Calculated properties

Q: What does DFT-HSE06 give for MgZn2S3 (space group Immm)?
A: The calculated band gap is 1.45 eV.

Task: estimate the HSE03 result for cubic MgPd$_{2}$Al (space group Fm$\bar{3}$m).
Answer: calculated band gap 0.00 eV